WZ InP
functional: LDA
bulk modulus: 72 GPa
observed: InP (F-43m): bulk modulus = 72.47 GPa